formula & system & functional & remark & result \\
\hline
β-Ga2O3 (space group C2/m) doped with 3.2×10²¹ cm⁻³ Ta (8.33% substitution on the Ga sublattice) & neutral dopants periodically arranged on Cs sites with 6-fold oxygen coordination, undoped lattice constants from r2SCAN, SOC omitted & LAK on r²SCAN geometries & not checked against measurements; dopant states pin the Fermi level, so the carrier count is an estimate & first moment of the minority-spin Ta d-derived conduction-band level, measured from the VBM 6.17 eV; bottom of the minority-spin Ta d level in the conduction band above the valence band edge 5.79 eV; maximum energy of the minority-spin Ta d level within the conduction band above the VBM 6.67 eV; minority-spin Ta d-level occupancy in the CB 0.0 %; fraction on the tantalum atom of the minority-spin Ta d level in the conduction band 64 % \\
reaction TiCpCl3* → Ti(cyclo[CCHCHCHCH])Cl3* + H* on Si-terminated C49-TiSi2(021) (axes a < c < b) & - & optB88-vdW//rev-vdW-DF2 & the same calculation in rev-vdW-DF2 missed its lab check; an adsorbed state has a lower form, perhaps behind a barrier; further bonds break past the saddle & Ea from the adsorbed reactant 0.91 eV \\
protolytic elimination of HF from SiF4 + HBr to form SiBrF3 in the gas phase & - & PW6B95-D3(BJ)//ωB97X-D3(BJ) & the same calculation in ωB97M-V missed its lab check on activation energies & enthalpic barrier at 298 K from infinitely separated reactants along the singlet reaction path 157.7 kJ/mol \\
an adatom of Ni on free-standing monolayer 1T-PtS2 & - & dielectric-dependent range-separated hybrid r²SCAN & at one charge the adatom has sunk in, nearly as a split interstitial; the same atoms are lower as another defect; such values missed their lab check & (0/−) defect level above the top of the valence band 2.26 eV; (0/−) defect level below the bottom of the conduction band 0.90 eV; vacuum-referenced (0/-1) charge transition level -5.00 eV \\
fluorinated α-phase Al2O3(0001), 15.3 bridging fluorine atoms per square nanometre & recoil ejection of O from the surface, single trajectory, 20.51 eV given to the O 2.07 Å lower than the top atom of the slab (4 O-Al bonds to the surface), directed 25° off the outward normal along a random unobstructed azimuth, 1.37 nm² lateral cell, 0 K & r²SCAN molecular dynamics & - & atomic-sphere magnetic moment of the O at t = 4.08 fs 0.00 μ_B; atomic-sphere magnetic moment of the O at t = 8.01 fs 0.00 μ_B; atomic-sphere magnetic moment of the O at t = 14.11 fs 0.38 μ_B; atomic-sphere magnetic moment of the O at t = 23.73 fs 1.10 μ_B; atomic-sphere magnetic moment of the O at t = 37.56 fs 1.28 μ_B; atomic-sphere magnetic moment of the O at t = 51.92 fs 1.30 μ_B \\
bare InAs(110) facet & reaction WF6 → WF5* + F* (dissociative adsorption), 1.57 nm² slab cell & r²SCAN+rVV10 & - & interatomic distance of the newly created W-As bond in the reaction product 2.49 Å; interatomic distance of the newly created F-In bond in the reaction product 1.98 Å \\
the aqueous cleavage of the Si-C bond of Si(OH)3-CH3 (a cluster model of a low-k organosilicate) by F⁻ & 1 further explicit water, etchant at 1 mol/L, associative path & LC-ωPBE-D3(BJ)/SMD//B3LYP-D4 & this method missed its lab check; B3LYP-D4 and ωB97M-V disagree, so the saddle may be misplaced; with so few waters the barrier may be far off & ΔG‡(25 °C, largest rise from reactants or any earlier minimum) 149.8 kJ/mol; log₁₀(k_TST/s⁻¹) per bond (25 °C, [etchant] = 1 M) -13.5 \\
dissociation of adsorbed TaI5 into adsorbed TaI4 and I on the H-covered, Si-terminated TaSi2(10-12) surface (13.8 H nm⁻²) & simulation cell of 1.53 nm² in the surface plane & optB88-vdW//rev-vdW-DF2 & the same calculation in rev-vdW-DF2 missed its lab check on clean surfaces' barriers; the surface itself rearranges; the layer rearranges into a higher form than its reference, and a lower one may exist; the clean surface was searched harder than the layer; it binds differently on the clean surface; the clean surface's value is doubtful & change in transition-state energy from the clean surface, with both energies relative to the gas 2.23 eV \\
N_O defect near the interface between amorphous SiO2 and the amorphous InGaZnO4 beneath it & d_int = 3.0 Å (in a-InGaZnO4, from interface #1) & TASK & one site in one model; a metastable level in HSE06; the glass itself may hold the carrier; includes a wider rearrangement of the stack; an unsure charge correction; its depth differs with its charge; the same calculation in HSE06 missed its lab check & ε(+4/+3) − E_VBM, a-InGaZnO4 1.90 eV \\
SiHCl3 on clean Ta(110) & coverage 0.81 per nm², reacted: split into SiCl (on Ta), H (on Ta) and 2 × Cl (on Ta), 1 Si-H and 2 Si-Cl bonds opened & vdW-DF2 & the same calculation in r2SCAN+rVV10 missed its lab check; other products may be lower & E_ads for reactive adsorption from the gas phase (negative if exothermic) -4.73 eV \\
amorphous In-Ga-Zn-O (In:Ga:Zn = 3:1:1) & In atom (neighbours O at 2.05, 2.21 and 2.24 Å; H at 1.85 Å; nearest metal Ga at 3.03 Å; 1.69 Å from the defect) at an O vacancy with one H 2.2 Å away (charge 0; as H on metal; the missing O was bonded to 2 In and 1 Ga; the metals nearest to the vacant site are In at 1.7 Å, Ga at 1.9 Å, In at 2.9 Å, Zn at 3.2 Å and In at 3.4 Å) & r2SCAN & a learned potential made the glass; it may ionize in a larger cell; this form is never the stable one in HSE06 & s contribution to the local spin moment in the PAW sphere 0.035 electrons; atomic p spin population (PAW sphere) 0.036 electrons; on-site d spin population (PAW sphere) 0.014 electrons \\
gallium zinc oxide (amorphous, 5 Ga per 1 Zn) & Ga atom (bonded to 4 O; 3.29 Å from the defect) at interstitial H (charge -1; as a hydroxyl; nearest metals Ga at 2.4 Å, Ga at 2.5 Å, Ga at 2.8 Å, Ga at 3.0 Å and Ga at 3.2 Å) & HSE06 on r²SCAN geometries & such values missed their lab check; a learned potential made the glass; metals trap two of the electrons; includes a lasting rearrangement of the glass & ⁷¹Ga quadrupolar coupling constant C_Q 22.2 MHz \\